DFT results

Task: estimate the HSE06 result for SrAg4Zn (P-6m2).
Answer: lowest q = 0 optical phonon frequency ν_opt (minus sign if imaginary) 54.90 cm⁻¹

Q: What does HSE06+D3 give for ZrTeFI (P1)?
A: The calculated bandgap is 1.5 eV.

Task: estimate the PBEsol result for Ge3 Ta5 Ti1 (R3) (+0.8% biaxial strain in the (0001) plane).
Answer: atomic volume 18 Å3/atom

Task: estimate the HSE06 result for Se1 Zn1 (P6_3mc) (on the lattice of ZnS).
Answer: calculated min. direct gap 3.035 eV
In experiments on unstrained Se1 Zn1 (F-43m), the band gap is 2.8 eV (bulk).